Calculated properties

Cs3Ag2InF9 in P-3m1 was studied in r2SCAN meta-GGA, where its Ag local moment equals 0.30 μB.
Within r2SCAN+U, Mg$_{30}$NiFeO$_{32}$ in P4/mmm is found to have a Ni local moment of -1.69 μB and a Fe local moment of 3.44 μB.
Within r2SCAN+rVV10, Ba$_2$SrIr in Cmcm is found to have an Ir local moment of 0.04 μB.
Within r2SCAN meta-GGA, Ni2RuPt in I-4m2 is found to have a Ru local moment of 0.49 μB and a Pt local moment of 0.11 μB.
Within r2SCAN meta-GGA, ScCo2 in Fd-3m is found to have a Sc local moment of -0.43 μB and a Co local moment of 1.53 μB.
Within r2SCAN meta-GGA, CaRhTeO$_6$ in P312 is found to have a Rh local moment of 0.50 μB.
HfMn$_2$Si$_2$ in I4/mmm was studied in r2SCAN meta-GGA, where its Hf local moment equals -0.11 μB, its Mn local moment equals 2.26 μB and its Si local moment equals -0.06 μB.
Ba2Rh2Ga in R-3m was studied in r2SCAN+rVV10, where its Ba local moment equals 0.04 μB and its Rh local moment equals 0.03 μB.
Sr$_2$VS$_4$ in Pnn2 was studied in r2SCAN+rVV10, where its V local moment equals 0.87 μB.
Within r2SCAN+U, Ca$_2$BiCrO$_6$ in Cmc2$_1$ is found to have a Cr local moment of 0.80 μB.
K2Cu2VTe4 in C222 was studied in r2SCAN+rVV10, where its V local moment equals 1.43 μB and its Te local moment equals -0.06 μB.
Within r2SCAN meta-GGA, ScNi$_8$In$_3$ in P3m1 is found to have a Sc local moment of -0.07 μB.
Ba$_2$MgTaO$_6$ in Fm-3m was studied in r2SCAN meta-GGA, where its O local moment equals 0.17 μB.
CuFeCrO$_4$ in P4$_1$22 was studied in r2SCAN+U, where its Cu local moment equals -0.55 μB, its Fe local moment equals 3.97 μB and its Cr local moment equals 2.39 μB.
Within r2SCAN+rVV10, KGdAuSe$_3$ in Cmcm is found to have a Gd local moment of 6.99 μB and an Au local moment of -0.09 μB.
Within r2SCAN meta-GGA, LaRh$_2$Ga$_9$ in P6/mmm is found to have a La local moment of 0.05 μB.
Rb₂CeCrO₄ in P-3m1 was studied in r2SCAN+U, where its Ce local moment equals 0.85 μB and its Cr local moment equals 2.74 μB.
Within r2SCAN meta-GGA, CoPt$_2$ in I4/mmm is found to have a Co local moment of 2.26 μB and a Pt local moment of 0.31 μB.
Na2NpPuCl8 in P2/m was studied in r2SCAN+rVV10, where its Np local moment equals 3.66 μB and its Pu local moment equals 4.69 μB.
Within r2SCAN+U, Cu$_3$ZnCo$_4$O$_{12}$ in Im-3 is found to have a Co local moment of 0.03 μB.
Co$_6$RhIr in P-6m2 was studied in r2SCAN meta-GGA, where its Rh local moment equals 0.90 μB and its Ir local moment equals 0.75 μB.
TlNp2Br8 in P-1 was studied in r2SCAN+rVV10, where its Np local moment equals 3.40 μB.
Zr$_3$Co$_8$Pt in R3m was studied in r2SCAN meta-GGA, where its Pt local moment equals 0.15 μB.
Within r2SCAN meta-GGA, CoNi$_2$Ir in P2/m is found to have a Co local moment of 1.96 μB and an Ir local moment of 0.52 μB.